Computed values

Ru (space group P6_3/mmc), freestanding (10-10) thin film (t = 1.17 nm), 10 atomic layers, both surfaces Ru-terminated and cleaved 0.78 Å above the next layer, T = 300 K, transport along [0001]
functional: PBEsol on rescaled r2SCAN geometries
remark: not checked against measurements; functionals differ widely on its moments
Sharvin conductance per width GSh/W at a Fermi-level offset of -0.2 eV: 15.4 G₀/nm
Sharvin conductance per width GSh/W at a Fermi-level offset of -0.1 eV: 17.2 G₀/nm
Sharvin conductance per width GSh/W at a Fermi-level offset of +0.1 eV: 16.2 G₀/nm
Sharvin conductance per width GSh/W at a Fermi-level offset of +0.2 eV: 17.4 G₀/nm

amorphous indium gallium zinc oxide with an atomic ratio of In:Ga:Zn = 3:2:1, O atom (bonded to 2 In and 2 Ga; 3.22 Å from the defect) at an O vacancy (charge 0; the missing O was bonded to 2 In and 1 Ga; nearest metals In at 1.8 Å, In at 2.3 Å, Ga at 2.6 Å, Ga at 3.0 Å and Ga at 3.3 Å)
functional: r²SCAN
remark: such values missed their lab check; a learned potential made the glass; it may ionize in a larger cell
¹⁷O C_Q: -2.68 MHz
quadrupolar asymmetry parameter ηQ: 0.77